DFT results

PBEsol+D3 predicts that a nanosheet of boron monoselenide (BSe) has an ionization energy of 5.7 eV.
optPBE-vdW predicts that a (11-20)-oriented surface of trigonal In3AlAs4 (P3m1, no. 156) (4.2 Å film) has an ionization energy of 5.6 eV.
HISS+SOC gives a (11-20)-oriented surface of trigonal Ba2Zn2O2SeTe (P3m1, no. 156) (4.2 Å film) an ionization energy of 5.1 eV.
LDA predicts that the (110) surface of Na5Cl4Br (C2/m) (11.4 Å film) has an ionization energy of 6.6 eV.